Compound & Space group & System & Theory & Result \\
\hline
Y$_6$Si$_2$SbTe$_3$ & #2 & neutral Si vacancy defect (Vac$_{\mathrm{Si}}$), 36-atom host supercell, chemical potentials taken from the elemental phases & DFT (r2SCAN) & formation energy 2.75 eV \\
CdInAsS (11$\bar{2}$0) surface & #160 & 6.3 Å thick layer & r2SCAN+SOC & electron affinity 4.05 eV \\
La$_2$YSb$_2$ & #127 & Sn atom occupying a Sb lattice site (Sn$_{\mathrm{Sb}}$), substituted fraction x = 1/16 & DFT (PBEsol) & density of states within about 0.4 eV of the Fermi level 0.896 states/eV per atom \\
TaPtCuZn & #216 & Mn atom occupying a Pt lattice site (Mn$_{\mathrm{Pt}}$), substituted fraction x = 1/8 & DFT (r2SCAN) & substitution energy 2.16 eV \\